compound	space group	system	lab value	functional	remark	electron effective mass [electron masses]
orthorhombic Hf₂SnSiO₈	Cmm2	+0.75% biaxial strain in the (010) plane	-	GGA-PBE	-	0.43
Zr2CoAuSn2	R3m	-	-	GGA-PBEsol	-	1.16
monoclinic Ge₄STe₃	Pm	+4.5% biaxial strain in the (010) plane	-	rev-vdW-DF2	doubtful: the gap is so narrow that the bands may be inverted	0.31
orthorhombic Hf₂ZrSnO₈	Pmm2	-	-	RPBE	-	0.53
monoclinic Li₄ScNbN₄	P2/m	on the lattice of Li4YNbN4	-	r²SCAN	doubtful	0.66
trigonal InGaAl₂P₄	P3m1	-	-	GGA-PBEsol	-	0.16
orthorhombic SiGe₉	Imm2	-	-	GGA-PBEsol	doubtful: the gap is so narrow that the bands may be inverted	0.11
SnSi5C6	P3m1	at 4.5 GPa	-	PW91	-	0.42
Ta2NbVO10	Pm	+1% biaxial strain in the (100) plane	-	GGA-PBE	doubtful	3.23
zinc-blende CdTe	F-43m	-1.2% uniaxial strain along [110]	unstrained CdTe (zincblende, F-43m): electron mass 0.11 m_e (300 K)	GLLB-SC	-	0.08
rhombohedral ZnI₂	R-3m	-	-	rev-vdW-DF2	-	0.37
rhombohedral Zn₃InScO₆	R3m	on the lattice of Zn3InAlO6	-	GGA-PBEsol	-	0.24
rhombohedral MgB₂ZrO₆	R-3	-2.25% biaxial strain in the (0001) plane, other dimensions held	-	GGA-PBEsol	doubtful	2.32
tetragonal Sr₂HfTiO₆	I4/m	-1.5% biaxial strain in the (001) plane	-	LAK	doubtful	0.90
monoclinic GeSO₃	P2₁/m	-	-	GGA-PBEsol	-	0.77
trigonal In₃GaSe₃S	P3m1	-0.5% biaxial strain in the (0001) plane	-	PBE+D3(BJ)	-	0.09
orthorhombic HfSn₂GeO₈	Cmm2	+3% uniaxial strain along [100]	-	LDA	-	0.28
cubic KNaZn₂F₆	Fm-3m	-3% uniaxial strain along [001]	-	GGA-PBE	-	0.45
orthorhombic NaLiNb₂O₆	Cmmm	-	-	GGA-PBE	-	0.43
orthorhombic WMoO₆	Amm2	at 1.5 GPa	-	vdW-DF2	-	0.45
tetragonal Pb₃Zr₂O₇	I4/mmm	-	-	GGA-PBE	-	0.41
Ga4Al3As7	Cm	-	-	LDA	-	0.07
monoclinic Al₅PAs₃Sb	Cm	-	-	LAK	doubtful	0.36
Mg4SnZnO6	P2/m	at 2 GPa	-	PBEsol+D3(BJ)	-	0.55
trigonal Cu₂AlGaO₄	P-3m1	-	-	GGA-PBE	-	0.52
monoclinic Mg₆ZnO₇	C2/m	-1% biaxial strain in the (100) plane	-	GGA-PBEsol	-	0.34
rhombohedral MgCaO₂	R-3m	-	-	WC	doubtful	0.70
orthorhombic PbCd₂S₃	Imm2	-	-	GGA-PBEsol	-	0.62
trigonal W₂S₃Te	P3m1	-3.6% uniaxial strain along [1-100]	-	LDA	-	0.48
GaTe	-	2D slab, +1.5% uniaxial strain in its plane, at right angles to a shortest lattice vector	-	GGA-PBE	-	0.29
rhombohedral Pb₂SnTiO₆	R3m	-	-	GGA-PBE	-	0.43
monoclinic Pb₈S₂Se₅Te	Pm	-	-	r²SCAN	doubtful	0.16